DFT results

## baddeleyite-type HfO2, pair made of Zr incorporated on the Hf sublattice and Ti incorporated on the Hf sublattice
HSE06 hybrid DFT results
pair binding energy for Ti_Hf^{+1} + Zr_Hf^{0} -> (Ti_Hf-Zr_Hf)^{+1} (energy cost of separating the pair): -0.01 eV
pair binding energy for Ti_Hf^{0} + Zr_Hf^{0} -> (Ti_Hf-Zr_Hf)^{0} (energy cost of separating the pair): 0.01 eV
pair binding energy for Ti_Hf^{-1} + Zr_Hf^{0} -> (Ti_Hf-Zr_Hf)^{-1} (energy cost of separating the pair): 0.02 eV
pair binding energy for Ti_Hf^{-2} + Zr_Hf^{0} -> (Ti_Hf-Zr_Hf)^{-2} (energy cost of separating the pair): 0.06 eV

## beta-Ga2O3 (C2/m), Cl on O's site next to Ge on Ga's site
HSE06 hybrid DFT results
pair binding energy for Fermi level at the host's own trapped hole's level (energy cost of separating the pair): -0.83 eV
pair binding energy for Fermi level in the middle of the gap (energy cost of separating the pair): -0.83 eV
pair binding energy for Fermi level at the conduction band minimum (energy cost of separating the pair): -0.13 eV
pair binding energy for neutral defects (energy cost of separating the pair): -0.13 eV

## BN (#216), pair made of C incorporated on the B sublattice and C incorporated on the B sublattice
HSE06 hybrid DFT results
remark: some electrons of C_B–C_B(-4) may be the host's own; C_B–C_B(-4) may not be converged
pair binding energy for C_B^{-1} + C_B^{-1} + 2 e⁻ -> (C_B-C_B)^{-4} (energy cost of separating the pair): 1.20 eV

## ZrHfO4 (#7), pair made of W incorporated on the Hf sublattice and Al incorporated on the Hf sublattice, alloy with ordered site occupancy
PBE0 results
remark: some electrons of Al_Hf–W_Hf(-4) may be the host's own; Al_Hf–W_Hf(-4) may not be converged; some electrons of W_Hf(-3) may be the host's own
pair binding energy for Al_Hf^{-1} + W_Hf^{-3} -> (Al_Hf-W_Hf)^{-4} (energy cost of separating the pair): -0.18 eV